Simulation summary

According to TPSS, cubic BP (pressure: 4 GPa) has an average electron effective mass of 0.30 m_e. When BP (zincblende, F-43m) at ambient pressure is measured, the electron mass is 0.67 m_e (300 K).
According to PET-OMAD-S (machine-learned potential), GeC in #166 (uniaxial strain ε = -1.2% along [0001]) has an E(ε) − E(0) of 2.821 meV per atom and a uniaxial tensile stress (negative in compression) of -5.771 GPa.
According to DFT-PBEsol, ZrGeC₂ in #156 (remark: doubtful) has a hole effective mass (harmonic mean over directions) of 0.845 m_e.
According to DFT-PBEsol, TaV₂N₃ in #187 has a calculated density of 9.794 g/cc, a mean nearest-neighbour distance of 2.090 Å, a unit-cell parameter a of 2.800 Å, a cell parameter along the c axis of 8.114 Å and an average distance from the V site to its 6 nearest neighbors of 2.072 Å.